DFT results

hafnon (HfSiO$_{4}$), $\mathrm{P_{Si}}$-$\mathrm{La_{Hf}}$, charge -1, spin 1/2, about C1 symmetry, nucleus: La with 8 O at 2.31 to 2.49 Å, part of the defect, 3.84 Å from the atom with the most spin; DFT-HSE06 (remark: this charge is never the stable one; the isotropic part lacks core polarization); lanthanum-139 principal hyperfine constant closest to zero: 2.99 MHz; ¹³⁹La A-tensor principal component (intermediate in magnitude): 3.02 MHz; lanthanum-139 principal hyperfine constant A$_{zz}$ (largest in magnitude): 4.20 MHz